{"compound": "copper (Cu)", "space_group": "Fm-3m, cubic", "system": "free-standing 4.05 nm thick (110) film, 32 monolayers", "method": "PBEsol on rescaled r²SCAN geometries", "remark": "this method missed its lab check on elements' work functions", "work function [eV]": 4.47}
{"compound": "nickel monosilicide (NiSi)", "space_group": "Pnma, orthorhombic", "system": "free-standing 1.26 nm diameter [001] nanowire, 58-atom Ni29Si29 repeat unit", "method": "RPBE on rescaled r²SCAN geometries", "remark": "this method missed its lab check on elements' work functions; partly reconstructed from the ideal cut", "work function [eV]": 4.44}
{"compound": "elemental rhodium (Rh)", "space_group": "Fm-3m, cubic", "system": "free-standing 1.32 nm thick (111) film, 6 monolayers", "method": "r2SCAN", "remark": "this method missed its lab check on elements' work functions; magnetic here, unlike the bulk, perhaps spuriously", "work function [eV]": 5.12}
{"compound": "adsorbed CN on the (110) surface of tungsten", "system": "slab cell with a surface area of 1.14 nm²", "method": "rev-vdW-DF2", "work function (3.5 per nm²) [eV]": 5.08, "mean Bader charge per adsorbate (3.5 per nm²) [e]": -1.46, "work function (4.4 per nm²) [eV]": 5.12, "mean Bader charge per adsorbate (4.4 per nm²) [e]": -1.41, "work function (5.3 per nm²) [eV]": 5.16, "mean Bader charge per adsorbate (5.3 per nm²) [e]": -1.38}
{"compound": "adsorbed CH on the (321) surface of molybdenum", "system": "slab cell with a surface area of 1.11 nm²", "method": "rev-vdW-DF2", "remark": "the surface itself rearranges", "work function (9.0 per nm²) [eV]": 3.94, "mean Bader charge per adsorbate (9.0 per nm²) [e]": -1.02, "work function (10.8 per nm²) [eV]": 3.82, "mean Bader charge per adsorbate (10.8 per nm²) [e]": -1.00, "work function (12.6 per nm²) [eV]": 4.20, "mean Bader charge per adsorbate (12.6 per nm²) [e]": -0.91}
{"compound": "atomic F adlayer on Si-terminated Mo5Si3(110)", "system": "slab cell with a surface area of 1.01 nm²", "method": "rev-vdW-DF2", "remark": "the surface itself rearranges; may be far too high, as forms that rebuild the surface were set aside", "work function (16.9 per nm²) [eV]": 6.76, "mean Bader charge per adsorbate (16.9 per nm²) [e]": -0.80}
{"compound": "I/Pt(111) with 3.7 I atoms nm⁻² adsorbed on the originally clean surface", "system": "0.80 nm² slab cell", "method": "RPBE//r²SCAN+rVV10", "remark": "r2SCAN+rVV10 missed its lab check on level shifts; r2SCAN+rVV10's magnetism here may be an artefact", "work function [eV]": 4.24, "change in work function from the unmodified surface [eV]": -1.26}
{"compound": "an adlayer of C2H5 on Ir(111)", "system": "1.03 nm² cell", "method": "rev-vdW-DF2", "remark": "a forced packing, past saturation", "work function (9.7 per nm²) [eV]": 4.03, "mean Bader charge per adsorbate (9.7 per nm²) [e]": -0.15}
{"compound": "pseudomorphic Al on Rh(100)", "system": "2 monolayers", "method": "r²SCAN+rVV10", "work function [eV]": 4.60, "shortest distance from the first layer to substrate Rh [Å]": 2.54, "Bader charge per atom of the first layer [e]": 1.44, "magnitude of the top layer's Hirshfeld spin moment per atom [μB]": 0.00}
{"compound": "scandium trialuminide (Al3Sc)", "space_group": "Pm-3m, cubic", "system": "free-standing 1.89 nm thick (111) film, slab of 8 atomic layers, ordered N adlayer (3.5 atoms/nm²) on the top surface", "method": "r2SCAN", "remark": "this method missed its lab check on elements' work functions", "work function (mean of the top and bottom faces) [eV]": 4.56}
{"compound": "NH adsorbate layer on the mixed Mo–N termination of β-Mo2N(001)", "system": "slab cell with a surface area of 1.08 nm²", "method": "rev-vdW-DF2", "remark": "the surface itself rearranges", "work function (9.3 per nm²) [eV]": 3.37, "mean Bader charge per adsorbate (9.3 per nm²) [e]": -0.84, "work function (11.1 per nm²) [eV]": 3.46, "mean Bader charge per adsorbate (11.1 per nm²) [e]": -0.79}
{"compound": "isolated Sr atom on a suspended pristine 1H-TaS2 monolayer", "system": "landing site, 48 atoms in the sheet supercell", "method": "rev-vdW-DF2", "work function (on the atom's side) [eV]": 4.23}
{"compound": "an adlayer of CHC on Al-terminated γ-TiAl(110)", "system": "1.37 nm² cell", "method": "rev-vdW-DF2", "remark": "the surface itself rearranges", "work function (8.8 per nm²) [eV]": 3.40, "mean Bader charge per adsorbate (8.8 per nm²) [e]": -2.11}
{"compound": "N(CH3)2-covered Hf/N-terminated HfN(100)", "system": "slab cell with a surface area of 1.03 nm²", "method": "rev-vdW-DF2", "remark": "the program warned about an electronic state", "work function (3.9 per nm²) [eV]": 3.11, "mean Bader charge per adsorbate (3.9 per nm²) [e]": -0.60, "work function (4.9 per nm²) [eV]": 3.08, "mean Bader charge per adsorbate (4.9 per nm²) [e]": -0.59, "work function (5.8 per nm²) [eV]": 3.10, "mean Bader charge per adsorbate (5.8 per nm²) [e]": -0.58}
{"compound": "iridium monosilicide (IrSi)", "space_group": "Pnma, orthorhombic", "system": "free-standing 0.59 nm diameter [001] nanowire, 12-atom Ir6Si6 repeat unit", "method": "r2SCAN", "remark": "this method missed its lab check on elements' work functions; partly reconstructed from the ideal cut; magnetic here, unlike the bulk, perhaps spuriously", "work function [eV]": 4.66}
{"compound": "adlayer of EtCp on Al/Ir-terminated IrAl(110)", "system": "slab cell with a surface area of 1.79 nm²", "method": "rev-vdW-DF2", "work function (2.2 per nm²) [eV]": 3.82, "mean Bader charge per adsorbate (2.2 per nm²) [e]": -0.45, "work function (2.8 per nm²) [eV]": 3.92, "mean Bader charge per adsorbate (2.8 per nm²) [e]": -0.69, "work function (3.9 per nm²) [eV]": 3.52, "mean Bader charge per adsorbate (3.9 per nm²) [e]": -0.48}
{"compound": "pseudomorphically strained Re thin film on an adsorbate-free W-terminated WC(0001) substrate", "system": "film thickness of 3 monolayers", "method": "r²SCAN+rVV10", "work function [eV]": 4.87, "shortest distance from the first layer to substrate W [Å]": 2.79, "Bader charge per atom of the first layer [e]": -0.28, "magnitude of the top layer's Hirshfeld spin moment per atom [μB]": 0.00, "top layer's d-band centre relative to the Fermi level [eV]": -0.35}
{"compound": "elemental ruthenium (Ru)", "space_group": "P63/mmc, hexagonal", "system": "free-standing 0.86 nm diameter [10-10] nanowire, 20 atoms per period", "method": "RPBE on rescaled r²SCAN geometries", "remark": "this method missed its lab check on elements' work functions", "work function [eV]": 4.15}
{"compound": "copper dialuminide (CuAl2)", "space_group": "I4/mcm, tetragonal", "system": "free-standing 0.57 nm thick (110) film, 5-layer slab, Al-terminated on both sides, outermost Al–Al interlayer spacing 1.35 Å before relaxation, ordered Cl adlayer on the top surface at 4.9 atoms/nm²", "method": "RPBE on rescaled r²SCAN geometries", "remark": "this method missed its lab check on elements' work functions", "work function (mean of the top and bottom faces) [eV]": 4.41}
{"compound": "one Sc atom on a suspended graphene membrane with a four-atom pore made by removing one C and the three atoms bonded to it", "system": "landing site, 68 atoms in the sheet supercell", "method": "r²SCAN+rVV10", "work function (on the atom's side) [eV]": 3.97}
{"compound": "fully strained (unrelaxed in-plane) epitaxial Zr layer on Mg(0001)", "system": "coverage of 1 monolayer", "method": "r²SCAN+rVV10", "work function [eV]": 4.26, "shortest distance from the first layer to substrate Mg [Å]": 3.17, "magnitude of the top layer's Hirshfeld spin moment per atom [μB]": 0.72, "top layer's d-band centre relative to the Fermi level [eV]": 1.18}
{"compound": "titanium(III) nitride (TiN)", "space_group": "Fm-3m, cubic", "system": "free-standing 1.48 nm thick (100) film, 7 monolayers", "method": "PBEsol on rescaled r²SCAN geometries", "remark": "this method missed its lab check on elements' work functions", "work function [eV]": 2.93}
{"compound": "an adlayer of atomic O on Si-terminated Mo3Si(110)", "system": "1.35 nm² cell", "method": "rev-vdW-DF2", "remark": "the surface itself rearranges; may be far too high, as forms that rebuild the surface were set aside", "work function (17.0 per nm²) [eV]": 6.03, "mean Bader charge per adsorbate (17.0 per nm²) [e]": -1.36}
{"compound": "CoAl", "space_group": "Pm-3m", "system": "free-standing 1.2 nm thick (110) film, 6 atomic layers, with 8.9 H atoms/nm² adsorbed in an ordered layer on the top face", "method": "PBEsol", "remark": "this method missed its lab check on elements' work functions", "work function (mean of the top and bottom faces) [eV]": 4.81}
{"compound": "WC", "space_group": "P-6m2", "system": "free-standing 1.85 nm thick (0001) film, 13 atomic layers, both faces W-terminated", "method": "RPBE on rescaled r²SCAN geometries", "remark": "this method missed its lab check on elements' work functions", "work function [eV]": 4.86}
{"compound": "single Ni adatom on suspended graphene containing a divacancy with its 4 edge atoms alternately replaced by N and O", "system": "landing site, 70 atoms in the sheet supercell", "method": "r²SCAN+rVV10", "work function (on the atom's side) [eV]": 3.79}
{"compound": "fully strained (unrelaxed in-plane) epitaxial Ag layer on Pt(100)", "system": "film thickness of 2 monolayers", "method": "r²SCAN+rVV10", "work function [eV]": 4.33, "shortest distance from the first layer to substrate Pt [Å]": 2.86, "Bader charge per atom of the first layer [e]": 0.15, "magnitude of the top layer's Hirshfeld spin moment per atom [μB]": 0.00, "top layer's d-band centre relative to the Fermi level [eV]": -4.40}
{"compound": "pseudomorphic Ni on Ta(110)", "system": "3 monolayers", "method": "r²SCAN+rVV10", "work function [eV]": 4.39, "shortest distance from the first layer to substrate Ta [Å]": 2.49, "Bader charge per atom of the first layer [e]": -0.43, "magnitude of the top layer's Hirshfeld spin moment per atom [μB]": 0.84, "top layer's d-band centre relative to the Fermi level [eV]": -1.47}
{"compound": "cobalt metal (Co)", "space_group": "P63/mmc, hexagonal", "system": "free-standing 1.78 nm thick (0001) film, 9 monolayers", "method": "PBEsol", "remark": "this method missed its lab check on elements' work functions", "work function [eV]": 5.11}
{"compound": "adlayer of NbCp on Si-terminated NbSi2(10-12)", "system": "slab cell with a surface area of 1.53 nm²", "method": "rev-vdW-DF2", "remark": "the program warned about an electronic state", "work function (5.2 per nm²) [eV]": 3.21, "mean Bader charge per adsorbate (5.2 per nm²) [e]": 0.34}
{"compound": "NbAs", "space_group": "I41md", "system": "free-standing 1.18 nm thick (001) film, 8 atomic layers, unlike faces with the top one Nb-terminated, with 8.3 H atoms/nm² adsorbed in an ordered layer on the top face", "method": "RPBE on rescaled r²SCAN geometries", "remark": "this method missed its lab check on elements' work functions", "work function (mean of the top and bottom faces) [eV]": 4.99}
{"compound": "fully strained (unrelaxed in-plane) epitaxial Rh layer on V(100)", "system": "film thickness of 3 monolayers", "method": "r²SCAN+rVV10", "remark": "the slab's magnetism may be an artefact", "work function [eV]": 4.43, "shortest distance from the first layer to substrate V [Å]": 2.50, "Bader charge per atom of the first layer [e]": -0.77, "magnitude of the top layer's Hirshfeld spin moment per atom [μB]": 1.52, "top layer's d-band centre relative to the Fermi level [eV]": -1.85}